First-principles data

Crystal & Space group & System & Theory & Full width at half maximum of the defect emission at 300 K [eV] \\
\hline
Cu2Al2Se3S & C2 & Fe on Al's site & the study of a defect (r²SCAN, along one configuration coordinate) & 0.17 \\